Computed values

[an independent-particle absorption spectrum (r2SCAN+rVV10, shifted to HSE06's gap)] MgAl2GeSb4 (#82): limiting solar efficiency of a film 100 nm thick = 12.2 %, birefringence at 589 nm = 0.106, refractive index at 589 nm = 3.52, calculated height of the onset of absorption above the band gap = 0.24 eV